Computed values

- hexagonal InGaO3 (space group P63/mmc): DFT-PBEsol (remark: without LO-TO splitting) ω_max(Γ) 648 cm^-1
- ZrNbN2 (space group P4/mmm): MACE-MPA-0 (machine-learned potential) (remark: without LO-TO splitting) ω_max(Γ) 425 cm^-1
- Ba2LaTaO6 (space group Pmm2, orthorhombic): DFT-PBEsol (remark: without LO-TO splitting) ω_max(Γ) 781 cm^-1
- MnFe6Co (space group P4/mmm, tetragonal): PET-OMat-S (machine-learned potential) (remark: without LO-TO splitting) ω_max(Γ) 313 cm^-1
- NiRu2 (space group P-3m1, trigonal): DFT-PBEsol (remark: without LO-TO splitting) ω_max(Γ) 259 cm^-1
- PbBF4I (space group F-43m, cubic): DFT-PBE (remark: without LO-TO splitting) ω_max(Γ) 988 cm^-1
- ZnSnSb2 (space group I-42d), at 1 GPa: MACE-MPA-0 (machine-learned potential) (remark: without LO-TO splitting) ω_max(Γ) 196 cm^-1
- Nb3RuCN2 (space group I4mm): DFT-PBEsol (remark: without LO-TO splitting) ω_max(Γ) 655 cm^-1